DFT results

Crystal  Symmetry  Case  Method  Remark  Highest zone-center phonon frequency [cm-1]
rhombohedral Zn3Cd2SSe4  R3m, no. 160  -4.5% biaxial strain in the (11-20) plane, other dimensions held  PET-OMat-S+D3(BJ) (machine-learned potential)  without LO-TO splitting  355